Simulation summary

MnIrPtAu [#47] by hybrid DFT (HSE06) => volume 15.3 Å³ per atom